First-principles data

1. TeO<sub>2</sub> [P2<sub>1</sub>2<sub>1</sub>2<sub>1</sub>, orthorhombic], (010) face, 4.9 Å film: PBEsol specific surface energy 0.41 J m⁻²
2. W<sub>3</sub>Ge<sub>2</sub>Si<sub>4</sub> [Fmm2, orthorhombic], neutral vacancy on the Si sublattice (next to 2 Ge, 3 Si and 5 W), 27-atom cell: PBEsol mean radial shift ⟨Δr⟩ of the defect's first neighbours (negative if inward) -0.010 Å, largest host-atom relaxation distance 0.149 Å
3. MnCoAlSi [F-43m, cubic], substitutional Ge impurity at the Si site, 1 in 8: PBEsol length of lattice vector a 5.613 Å, doped-site bond distance d<sub>avg</sub>, averaged over the 8 nearest neighbours 2.449 Å, change in cell volume per atom 0.718 %
4. HfZrO<sub>4</sub> [Pmmn, orthorhombic], (010) face, 7.1 Å film: HSE06@PBE VBM depth below vacuum 7.02 eV
5. NaAlGe [P4/nmm, tetragonal], substitutional Bi impurity at the Ge site, 1 in 8: PET-MAD-S 1.6 (machine-learned potential) substitution energy 0.43 eV
6. AlN [F-43m]: LDA calculated bandgap energy 3.21 eV; vs experiment: band gap 5.34 eV (zincblende)
7. HgZnS<sub>2</sub> [R3m, rhombohedral], (11-20) face, 6.0 Å film: PBE calculated min. direct gap 1.535 eV
8. TiMoS<sub>2</sub>Se<sub>2</sub> [P-6m2, hexagonal], neutral vacancy on the Se sublattice, 24-atom cell, from the pure elements: PBE+D3(BJ) energy of formation 3.14 eV
9. TaTi<sub>3</sub>Si<sub>3</sub>Ge [Pmm2, orthorhombic], substitutional Zr impurity at the Ti site (site 2 of 3), under -1.2% of biaxial strain in the (001) plane (on the ordered crystal's own axes), 16.7% Zr: LDA density of states N(E) averaged over approximately E<sub>F</sub> ± 0.4 eV 0.559 states/eV per atom
10. wurtzite GaN [P6<sub>3</sub>mc, hexagonal], neutral N self-interstitial, 36-atom cell, N-rich: PBE energy of formation 4.67 eV
11. Cd<sub>4</sub>P<sub>6</sub>ICl [C2, monoclinic]: PET-OMat-S (machine-learned potential) heat of formation -0.33 eV per atom
12. Ti<sub>2</sub>OS<sub>2</sub> [P-6m2, hexagonal], (11-20) face, 6.7 Å film: PBEsol work function φ 4.30 eV